ScGa3O6 (space group R3) was studied in r2SCAN meta-GGA, where its magnetic moment equals 0.00 μB per atom.
Within r2SCAN meta-GGA, Cs2Ba4Ag2Au21 (space group C2/m) is found to have a magnetic moment of 0.00 μB per atom.
Within r2SCAN meta-GGA, WO3 (space group Cc) is found to have a magnetic moment of 0.00 μB per atom.
Ba3HfTi2N6 (space group Cmce) was studied in r2SCAN meta-GGA, where its magnetic moment equals 0.00 μB per atom.
Y4Ta12O35S (space group P1) was studied in r²SCANh, where its magnetic moment equals 0.00 μB per atom.
Sr2LuCu4O8 (space group Cmmm) was studied in r2SCAN meta-GGA, where its magnetic moment equals 0.00 μB per atom.
Within r2SCAN meta-GGA, Zr3Sn2C2 (space group P-3m1) is found to have a magnetic moment of 0.00 μB per atom.
Ba2OsO6 (space group Fm-3m) was studied in DFT (PBEsol), where its magnetic moment equals 0.00 μB per atom.
Be2GeSiAs4 (space group P2_1) was studied in r²SCAN+rVV10, where its magnetic moment equals 0.00 μB per atom.
Within B3LYP, Sn12Ge11TeO48 (space group P-1) is found to have a magnetic moment of 0.00 μB per atom.
KNb2O5 (space group C2/m) was studied in r2SCAN meta-GGA, where its magnetic moment equals 0.00 μB per atom.
Within r²SCAN+rVV10, sillenite-type Bi12GeO20 is found to have a magnetic moment of 0.00 μB per atom.
Sm3Al3V2O12 (space group Ia-3d) was studied in r2SCAN meta-GGA (remark: 4f moments left out; the magnetic order is undecided), where its magnetic moment equals 0.20 μB per atom.
Cu3Mg8SbO12 (space group P-31m) was studied in HSEsol, where its magnetic moment equals 0.00 μB per atom.
Within r²SCAN+rVV10, MgIn2Sb2Te (space group Cmc2_1) is found to have a magnetic moment of 0.00 μB per atom.
Si4O7 (space group C2/c) was studied in r2SCAN meta-GGA, where its magnetic moment equals 0.00 μB per atom.